Simulation summary

RPBE run on a single Hf adatom on Fe(100) finished: distance to the closest Fe atom at the transition state for the easiest surface hop = 2.30 angstrom, height above the topmost atom of the clean surface at the saddle point of the lowest-barrier hop = 1.23 angstrom, q_Bader at the saddle point of the easiest hop = 0.76 e, magnitude of the adatom's Hirshfeld magnetic moment (spin only) at the easiest hop's transition state = 0.55 Bohr magnetons